Calculated properties

| crystal | symmetry | case | theory | DOS near E_F (about ±0.4 eV) [states/eV per atom] | largest single-site spin moment (m_max) [μB] | total energy per atom referenced to zero strain [meV per atom] | applied uniaxial stress (σ > 0 for tension) [GPa] |
|---|---|---|---|---|---|---|---|
| cubic ZrV | Pm-3m | uniaxially strained by +2.4% along [001], zero transverse strain | DFT-PBEsol | 1.179 | 1.690 | 4.623 | 3.400 |